At the r²SCAN level, the (10-10) surface of La2RhAs2 [P63/mmc] (11.0 Å film) shows a DOS within ~0.2 eV of E_F of 0.567 states/eV per atom. At the r²SCAN level, AgCuInPd2 (11-20) [R3m] (4.3 Å film) shows a specific surface energy of 1.11 J m-2. At the PBEsol level, Ni4RhSc [F-43m] shows an a of 6.650 Å. According to r2SCAN+SOC, Cu2MoTi3 (110) [P4/mmm] (6.7 Å film) has a specific surface energy of 2.11 J m-2. According to r²SCAN, PbPd5Sb [P4/mmm] has a DOS within ~0.4 eV of E_F of 0.396 states/eV per atom. According to r²SCAN, GeMgYb (100) [Pnma] (7.2 Å film) (remark: doubtful) has a DOS within ~0.2 eV of E_F of 1.576 states/eV per atom. At the PET-OMat-S (machine-learned potential) level, the (11-20) surface of HfZrTi2N4 [R-3m] (4.7 Å film) shows a specific surface energy of 2.58 J m-2. According to r²SCAN, Cd incorporated on the In sublattice (14-fold site) in AgIn4Y5 [P4/mmm] (1 in 16) has a DOS within ~0.4 eV of E_F of 0.637 states/eV per atom. At the PBEsol level, CoMoNi2 [I4/mmm] shows a B_0 of 270 GPa. At the PBEsol level, neutral Ta on the Nb site in NbTa4Ti2 [P-1] (35-atom cell, from the pure elements) shows a formation energy of 0.06 eV. At the r2SCAN+D3(BJ) level, Bi incorporated on the Te sublattice (site 5 of 5) in SSb4Te5 [Pm] (20% Bi) shows an a of 7.488 Å, a unit-cell edge length b of 4.202 Å, a lattice constant c of 10.06 Å, an average distance from the dopant site to its 6 nearest neighbors of 3.132 Å and a volume change per atom of -3.044 %. According to HSE12s, NiCN2 [Cmcm] (remark: doubtful) has a calculated largest spacing between adjacent energy levels near the Fermi level of 3.959 eV and a calculated gap between the highest occupied and lowest unoccupied levels of 3.959 eV.